Simulation summary

- TiAu3In2 in P4/mmm: optB86b-vdW magnetic moment 0.14 μB/atom
- Mg2La3In in Cmmm: r²SCAN total EPC strength λ 0.721, average distance an electron travels between collisions at room temperature 2.101 nm
- orthorhombic ZnGeN2 in Pna21, +1% uniaxial strain along [100]: r²SCAN static dielectric constant 10.1
- Ag2BiGaO4 in P-3m1: LDA effective mass of electrons 0.38 m₀
- HgPb2I3Cl in Cm: MACE-MPA-0 (machine-learned potential) θ_D from the mean sound velocity 69.64 K
- ZrO in P-62m, in the unit cell of TiO: PBEsol (ρλ)_c 60.59 10⁻¹⁶ Ω m²
- HfMn3P2 in I4mm: PBEsol ΔH_f -0.72 eV per atom
- VSnS2Se2 in P-3m1, on the lattice of NbSnS2Se2: HSE06 (remark: doubtful) calculated VBM–CBM gap 0.52 eV